Computed values

- aqueous cleavage of the Si-H bond of SiH(NH2)2-H (a cluster model of hydrogen-rich nitride or polysilazane) by water, 3 further explicit waters, in pure water, associative path: PBE0-D3(BJ)/SMD//B3LYP-D4 (remark: this method missed its lab check; another path, with a much lower barrier, may be taken instead) maximum Gibbs energy rise from the reactants or any minimum to a later transition state at 25 °C 70.5 kJ/mol, log10(k_Eyring/s⁻¹) per bond at 25 °C in pure water 0.4
- aqueous Si-Si bond oxidation reaction Si(SiH3)2(OH)-SiH3 + H2O2 (cluster model of silicon), 4 further explicit waters, etchant at 1 mol/L, multistep oxidation: r2SCAN-D4/SMD//B3LYP-D4 (remark: this method missed its lab check) maximum Gibbs energy rise from the reactants or any minimum to a later transition state at 25 °C 63.2 kJ/mol, log10 of the pseudo-first-order Eyring rate constant per bond in s⁻¹ at 25 °C and 1 mol/L etchant 1.7